Calculated properties

We ran transition-state theory on RPBE with r2SCAN+rVV10's prefactor on Cu/Cu(111), single adatom at a B-type step with alternating Cu and Si edge atoms (remark: the same calculation in r2SCAN+rVV10 missed its lab check on barriers; the added element's arrangement is assumed; the prefactor is assumed, and may be tenfold off) and found that its frequency per pathway of exchange descent at the step edge at 25 °C is 1.5e+08 s⁻¹, its frequency per pathway of exchange descent at the step edge at 100 °C is 1.1e+09 s⁻¹, its frequency per pathway of exchange descent at the step edge at 250 °C is 9.5e+09 s⁻¹ and its frequency per pathway of exchange descent at the step edge at 400 °C is 3.2e+10 s⁻¹. When Ir/Ir(111), single adatom at a B-type step with alternating Ir and Ta edge atoms is calculated with transition-state theory on r2SCAN+rVV10 (remark: this method missed its lab check on barriers; the program warned about an electronic state; the added element's arrangement is assumed; the prefactor is assumed, and may be tenfold off), the frequency per pathway of exchange descent at the step edge at 25 °C is 100000 s⁻¹, the frequency per pathway of exchange descent at the step edge at 100 °C is 3.1e+06 s⁻¹, the frequency per pathway of exchange descent at the step edge at 250 °C is 1.6e+08 s⁻¹ and the frequency per pathway of exchange descent at the step edge at 400 °C is 1.4e+09 s⁻¹. We ran transition-state theory on PBEsol on one adsorbed Rh atom at an A-type step (square microfacet) of Rh(111) with an alternating Rh–Zn step edge (remark: the same calculation in r2SCAN+rVV10 missed its lab check on barriers; the added element's arrangement is assumed; the prefactor is assumed, and may be tenfold off) and found that its frequency per pathway of exchange descent at the step edge at 25 °C is 3.7e+08 s⁻¹, its frequency per pathway of exchange descent at the step edge at 100 °C is 2.1e+09 s⁻¹, its frequency per pathway of exchange descent at the step edge at 250 °C is 1.5e+10 s⁻¹ and its frequency per pathway of exchange descent at the step edge at 400 °C is 4.4e+10 s⁻¹. When a single nickel adatom at a close-packed step of Mo(110) is calculated with transition-state theory on PBEsol with r2SCAN+rVV10's prefactor (remark: the same calculation in r2SCAN+rVV10 missed its lab check on barriers; the prefactor is assumed, and may be tenfold off), the frequency per pathway of exchange descent at the step edge at 25 °C is 0.00025 s⁻¹, the frequency per pathway of exchange descent at the step edge at 100 °C is 0.36 s⁻¹, the frequency per pathway of exchange descent at the step edge at 250 °C is 1500 s⁻¹ and the frequency per pathway of exchange descent at the step edge at 400 °C is 150000 s⁻¹. When a single Ru adatom at a B step (with a triangular microfacet) of fcc Co(111) is calculated with transition-state theory on RPBE (remark: the same calculation in r2SCAN+rVV10 missed its lab check on barriers; the prefactor is assumed, and may be tenfold off), the frequency per pathway of exchange descent at the step edge at 25 °C is 3.4e+09 s⁻¹, the frequency per pathway of exchange descent at the step edge at 100 °C is 1.2e+10 s⁻¹ and the frequency per pathway of exchange descent at the step edge at 250 °C is 5.3e+10 s⁻¹. We ran transition-state theory on RPBE with PBEsol's prefactor on a single Ir adatom at a close-packed step of Ta(110) (remark: the same calculation in r2SCAN+rVV10 missed its lab check on barriers; the prefactor is assumed, and may be tenfold off) and found that its frequency per pathway of exchange descent at the step edge at 25 °C is 0.0022 s⁻¹, its frequency per pathway of exchange descent at the step edge at 100 °C is 2.0 s⁻¹, its frequency per pathway of exchange descent at the step edge at 250 °C is 4900 s⁻¹ and its frequency per pathway of exchange descent at the step edge at 400 °C is 360000 s⁻¹. We ran transition-state theory on RPBE on a single Co adatom at a type-A step edge (square microfacet) of Ni(111) (remark: the same calculation in r2SCAN+rVV10 missed its lab check on barriers; the prefactor is assumed, and may be tenfold off) and found that its frequency per pathway of exchange descent at the step edge at 25 °C is 9.6e+06 s⁻¹, its frequency per pathway of exchange descent at the step edge at 100 °C is 1.2e+08 s⁻¹, its frequency per pathway of exchange descent at the step edge at 250 °C is 2e+09 s⁻¹ and its frequency per pathway of exchange descent at the step edge at 400 °C is 9.8e+09 s⁻¹. When one adsorbed Al atom at an A-type step (square microfacet) of Al(111) with an alternating Al–Si step edge is calculated with transition-state theory on r2SCAN+rVV10 (remark: this method missed its lab check on barriers; the adatom is metastable, as it's lower once it enters or rearranges the surface; the added element's arrangement is assumed; the prefactor is assumed, and may be tenfold off; only a scale, as the barrier is under 3 kT), the frequency per pathway of exchange descent at the step edge at 25 °C is 3.2e+12 s⁻¹, the frequency per pathway of exchange descent at the step edge at 100 °C is 3.2e+12 s⁻¹, the frequency per pathway of exchange descent at the step edge at 250 °C is 3.2e+12 s⁻¹ and the frequency per pathway of exchange descent at the step edge at 400 °C is 3.3e+12 s⁻¹. We ran transition-state theory on RPBE with PBEsol's prefactor on a single tungsten adatom at the B-type step edge, with its triangular microfacet, on platinum (111) (remark: the same calculation in r2SCAN+rVV10 missed its lab check on barriers; the adatom is metastable, as it's lower once it enters or rearranges the surface; the program warned about an electronic state; the prefactor is assumed, and may be tenfold off) and found that its frequency per pathway of exchange descent at the step edge at 25 °C is 3.2e+08 s⁻¹, its frequency per pathway of exchange descent at the step edge at 100 °C is 2.2e+09 s⁻¹, its frequency per pathway of exchange descent at the step edge at 250 °C is 1.9e+10 s⁻¹ and its frequency per pathway of exchange descent at the step edge at 400 °C is 6.3e+10 s⁻¹. When a single copper adatom at the B-type step edge, with its triangular microfacet, on ruthenium (0001) is calculated with transition-state theory on RPBE with PBEsol's prefactor (remark: the same calculation in r2SCAN+rVV10 missed its lab check on barriers; the prefactor is assumed, and may be tenfold off), the frequency per pathway of exchange descent at the step edge at 25 °C is 7.8e-08 s⁻¹, the frequency per pathway of exchange descent at the step edge at 100 °C is 0.00062 s⁻¹, the frequency per pathway of exchange descent at the step edge at 250 °C is 18 s⁻¹ and the frequency per pathway of exchange descent at the step edge at 400 °C is 5100 s⁻¹. When a single Au adatom at an A step (with a square microfacet) of Au(111) is calculated with transition-state theory on PBEsol with r2SCAN+rVV10's prefactor (remark: the same calculation in r2SCAN+rVV10 missed its lab check on barriers; the prefactor is assumed, and may be tenfold off), the frequency per pathway of exchange descent at the step edge at 25 °C is 2.8e+07 s⁻¹, the frequency per pathway of exchange descent at the step edge at 100 °C is 2.4e+08 s⁻¹, the frequency per pathway of exchange descent at the step edge at 250 °C is 2.8e+09 s⁻¹ and the frequency per pathway of exchange descent at the step edge at 400 °C is 1.1e+10 s⁻¹.